α-cristobalite SiO$_{2}$(101) with OSiMe3 and OH coverages of 2.4 and 2.4 nm⁻², In atom (bonded to 3 Cl, and to O of the surface) of intact adsorbed InCl3, coverage 0.61 per nm²; PBEsol ΔSCF on r²SCAN+rVV10 geometries (remark: not checked against measurements; one of several forms of this termination); In 3d5/2 chemical shift referenced to the indium atom bonded to 3 Cl in the free InCl$_{3}$ molecule: -2.25 eV
Ru(0001)-(2×2) with 0.25 ML of O in hcp sites, In atom (in C2H6In; bonded to 2 C, and to O of the surface) of the adsorbed product of the step InMe3 → InMe2* + Me*, coverage 0.99 per nm²; r²SCAN ΔSCF on r²SCAN+rVV10 geometries (remark: not checked against measurements; the product may have lower forms); work-function-corrected In 3d5/2 core-level shift relative to In bonded to 3 C in gaseous InMe3 (adsorbate-free surface Φ added): 0.15 eV; initial-state part of the In 3d5/2 shift (relative to In bonded to 3 C in gaseous InMe3, after adding the adsorbate-free surface's work function): 2.20 eV; final-state (screening) part of the In 3d5/2 shift (relative to In bonded to 3 C in gaseous InMe3, after adding the adsorbate-free surface's work function): -2.05 eV
hydroxyl-terminated bixbyite In$_{2}$O$_{3}$(111) with 3.4 bridging OH groups per square nanometer, surface In atom (bonded to 5 O, and to N of the adsorbate; 1.7 Å below the adsorbate-free surface's top heavy atom; one of 3 alike) beside the adsorbed product of the step OH* + N2H4 → NHNH2* + H2O, coverage 0.56 per nm²; PBEsol ΔSCF on r²SCAN+rVV10 geometries (remark: the product may have lower forms); In 3d5/2 CLS relative to the substrate component: 0.31 eV
bare Pt(111) surface, In atom (in C2H6In; bonded to 2 C, and to 3 Pt of the surface) of the adsorbed product of the step InMe3 → InMe2* + Me*, coverage 0.94 per nm²; RPBE ΔSCF on r²SCAN+rVV10 geometries (remark: not checked against measurements; the program warned about the relaxation's electronic state; the product may have lower forms); work-function-corrected In 3d5/2 core-level shift relative to In bonded to 3 C in gaseous InMe3 (adsorbate-free surface Φ added): -1.49 eV
amorphous HfO$_{2}$ surface at a coverage of 6.7 OH per nm², In atom (bonded to 3 Cl, and to 2 O of the surface) of intact adsorbed InCl3, coverage 0.84 per nm²; r²SCAN ΔSCF on r²SCAN+rVV10 geometries (remark: not checked against measurements; one small patch, and a learned potential made the glass); In 3d5/2 chemical shift referenced to the indium atom bonded to 3 Cl in the free InCl$_{3}$ molecule: -3.14 eV; initial-state term of ΔE$_{B}$(In 3d5/2) relative to In attached to 3 Cl in InCl$_{3}$ gas: -1.99 eV; final-state component ΔE$_{final}$ of the In 3d5/2 shift from In bonded to 3 Cl in InCl$_{3}$ gas: -1.15 eV